r2SCAN gives the YAg4Al2(100) surface (I4/mmm, No. 139) a γ_surf of 1.23 J/m^2. r2SCAN+rVV10 predicts that the Pd4Se(103) surface (P-421c, No. 114) has a γ_surf of 1.48 J/m^2.